First-principles data

| crystal | space group | case | functional | remark | electron affinity [eV] | lab value |
|---|---|---|---|---|---|---|
| gamma-gallium selenide | R3m, rhombohedral | two-dimensional structure, 1 monolayer | vdW-DF-cx | - | 3.51 | GaSe (phase not stated): electron affinity = 3.35 eV |
| InGaSSe | P3m1, trigonal | two-dimensional structure, number of layers: 3 | PBE+D3(BJ) | doubtful | 4.52 | - |
| ilmenite-type sodium niobate (10-11) | R-3, rhombohedral | 4.4 Å thick film | DFT (PBEsol) | - | 2.63 | - |
| SnSiO4 (100) | P2_1, monoclinic | 9.3 Å thick film | DFT (PBE) | - | 5.64 | - |
| LaCuOSe | P4/nmm | (100) surface, 8.0 Å film | PBE+U+D3 | - | 1.97 | - |
| zincblende cadmium selenide (110) | - | 6.5 Å thick film | HSE06@PBE | - | 3.89 | CdSe (wurtzite, P63mc): electron affinity = 4.95 eV (300 K) |
| monoclinic ZrO2 | P21/c | (010) surface, 10.5 Å film | DFT (PBE) | - | 1.64 | ZrO2 (phase not stated): electron affinity = 2.5 eV |
| GaAl3N4 | Cm | (010) surface, 7.8 Å film | DFT (PBEsol) | - | 3.30 | - |
| GeSc2SeTe3 (100) | Imm2, orthorhombic | 8.7 Å thick film | DFT (LDA) | - | 4.52 | - |
| Sb2Se3 (antimony selenide) | Pnma, orthorhombic | two-dimensional structure, 1 monolayer | PBE+D3(BJ) | - | 4.36 | Sb2Se3 (Pnma): electron affinity = 4.15 eV |
| sanmartinite (zinc tungstate) | - | (001) slab, 7.5 Å thick film | DFT (PBE) | - | 4.82 | - |
| PbSnS2 (010) | Amm2, orthorhombic | 8.1 Å thick film | rVV10 | - | 4.26 | - |